[transition-state theory on r2SCAN+rVV10] ZrO2 with an amorphous structure, one H2 molecule, diffusion bottleneck of a single cell, in an Zr4O4 ring, centered 1.55 Å from the closest atom of the guest-free glass, closest contact d(H–O) = 1.33 Å (remark: not checked against measurements; a learned potential made the glass; for the intact gas, which may also react with the glass; uncertain by an order of magnitude or more; a real film may be far more permeable): log10 of the permeability in mol/(m s Pa) (that cell's, dilute gas, 25 °C) = -43.2, log10 of the permeability in mol/(m s Pa) (that cell's, dilute gas, 200 °C) = -32.4, log10 of the permeability in mol/(m s Pa) (that cell's, dilute gas, 400 °C) = -26.9
[r2SCAN on HSE06 geometries] β-Si3N4, C-C pair (C_{Si}–C_{N}), charge +2, spin 1/2, on the N site with 3 Si at a mean 1.73 Å, about Cs symmetry, nucleus: Si with 4 N at 1.71 to 1.80 Å, 4.1 Å from the atom with the most spin, mean of 2 alike: net spin on the atom (in its Voronoi cell) = 0.005 electrons
[GGA-PBEsol] TiO2 in the rutile structure with Mg on 1 of the Ti sites and 1 O site left vacant in 8 formula units, most stable structure found, P1 symmetry, monodomain (110) film epitaxially constrained to MoO2, axes referred to ideal rutile with a ≤ b, evaluated at fixed strain and 0 K (remark: the same calculation in r2SCAN+rVV10 missed its lab check; for one orientation of the dopants; the cell is polar, so this may be a frozen ferroelectric's response; undoped rutile TiO2 comes out much too soft): mean static permittivity = 45.7, static permittivity normal to the film = 39.4, static permittivity along a = 38.8, static permittivity along b = 39.4, static permittivity along c = 58.9
[CCSD(T)//ωB97X-D3(BJ)] reaction SiH2BrI(g) + e⁻ → SiH2Br⁺(g) + I(g) + 2e⁻ (remark: not checked against measurements): thermochemical threshold energy at 0 K = 10.84 eV
[HSE] AlB2-type VB2 (space group No. 191) (remark: not checked against measurements; this method has a lower state, which isn't used): ballistic conductance per area (across the (0001) plane) = 1.15 ×10¹⁵ S/m², ballistic conductance per area (across the (10-10) plane) = 0.919 ×10¹⁵ S/m², ballistic conductance per area (across the (11-20) plane) = 0.918 ×10¹⁵ S/m², ballistic conductance per area (across the (10-11) plane) = 0.994 ×10¹⁵ S/m², ballistic conductance per area (mean over all planes) = 0.985 ×10¹⁵ S/m²
[LAK with a full core hole on r2SCAN geometries] indium zinc oxide (amorphous, 1 In per 3 Zn), O atom (neighbours Zn at 1.87 Å (which has 3 O), Zn at 2.06 Å (5 O), In at 2.09 Å (5 O), Zn at 2.13 Å (5 O); 2.45 Å from the defect) at an O vacancy (charge +2; the missing O was bonded to 1 In and 3 Zn; nearest metals Zn at 2.0 Å, Zn at 2.3 Å, In at 2.6 Å, Zn at 2.7 Å and Zn at 3.3 Å), broadening = 1 eV, energy calibrated to expt. ZnO peak (remark: such values missed their lab check; a learned potential made the glass): onset of the O K-edge absorption (where the cross-section reaches 0.25 Mb) = 531.52 eV, centroid of the O K-edge absorption (over 528 to 548 eV) = 538.68 eV, peak energy of the O K-edge absorption (1st of 4 peaks) = 533.3 eV, peak energy of the O K-edge absorption (2nd of 4 peaks) = 539.6 eV, peak energy of the O K-edge absorption (3rd of 4 peaks) = 541.5 eV, peak energy of the O K-edge absorption (4th of 4 peaks) = 546.1 eV
[HSE06 on r2SCAN geometries] a-InGaZnO4 obtained at a quenching rate of 3 K ps⁻¹, Zn atom (bonded to 4 O at 1.91 to 1.98 Å), sample 8, generated by quenching, no defect introduced (remark: such values missed their lab check; a learned potential made the glass): quadrupole coupling C_Q of ⁶⁷Zn = 16.7 MHz
[r2SCAN-D4//ωB97X-D3(BJ)] gas-phase dissociative ionization e⁻ + InEt(hmds) → InEt + hmds⁺ (rearranged) + 2 e⁻, hmds: bis(trimethylsilyl)amido (remark: not checked against measurements): thermochemical threshold energy at 0 K = 7.90 eV
[r2SCAN+rVV10//rev-vdW-DF2] SiHCl3(ads) → SiHCl2(ads) + Cl(ads) on hexagonal MoSi2(10-11) (Si termination) (remark: not checked against measurements): reaction energy (each species adsorbed separately) = -0.85 eV
[transition-state theory on rev-vdW-DF2//r2SCAN+rVV10] bare Cu(111), reaction [C5H9O2]* + HfCl4 → Cl* + [C5H9O2]HfCl3* at a full inhibitor layer of pivalic acid (bound by tBuCOOH → C5H9O2* + ½ H2; 3.4 per nm²), 1.48 nm² cell, gas at 10 Pa (remark: not checked against measurements; a chelated product may be lower; a product has no bond to the surface, and might desorb; from a constrained structure, not a true saddle; the top may be a constrained point on the way into the layer; with estimated vibrations): log10 of the reverse rate constant in s⁻¹ (250 °C) = 1.3
[scalar-relativistic r2SCAN] isolated neutral Mg–Ba diatomic system, lowest state found, repulsive part of V(R), classical collision of moving Ba with stationary Mg, lab-frame projectile energy (remark: not checked against measurements): nuclear stopping cross section (at 665 eV) = 745 eV Å², nuclear stopping cross section (at 1995 eV) = 1220 eV Å², nuclear stopping cross section (at 6650 eV) = 2020 eV Å², nuclear stopping cross section (at 19950 eV) = 2840 eV Å²
[CCSD(T)//PBE0-D3(BJ)] gas-phase reaction Si(OEt)4 → SiH(OEt)3 + MeCHO (remark: not checked against measurements): reaction enthalpy at 298 K = 186.0 kJ/mol
[ωB97M-V/SMD//B3LYP-D4 with 12 explicit outer waters] aqueous [CrCl(H2O)4]⁺, square pyramidal, quintet: total intrinsic atomic orbital charge on the outer waters = 0.44 e
[r²SCAN] diamond cubic Si (space group Fd-3m), Ni on Si's site, net spin 1 μB at charge -1 and 2 μB at charge -2 (remark: the spin is unsure; one charge would lose its carrier to a band; such energies were too low in their lab check): vertical emission energy if radiative (hole capture at charge -2) = 0.77 eV
[one-shot HSE06 on r2SCAN+rVV10 orbitals and geometries] a free-standing (01-12) film of 5 cation layers cut from α (corundum, R-3c) Al2O3, indexed on a 4.8 × 4.8 × 13.0 Å cell, bare (remark: this method missed its lab check; the k-mesh can miss a band edge): ionisation energy (from the bulk band edge, face with the higher vacuum level) = 9.91 eV, ionisation energy (from the bulk band edge, face with the lower vacuum level) = 8.04 eV
[PBEsol (partly with r2SCAN force constants) + T-matrix and Boltzmann transport] wurtzite GaN (space group P63mc), Co on Ga's site, charge -1, 3 unpaired electrons, no free-carrier scattering, 1e20 defects/cm³, averaged over directions (remark: the same calculation in r2SCAN missed its lab check on dopants that give free carriers; leaves out scattering by the defect's spin or reorientation): lattice thermal conductivity at 300 K (with only the defect's mass change) = 214 W/(m K)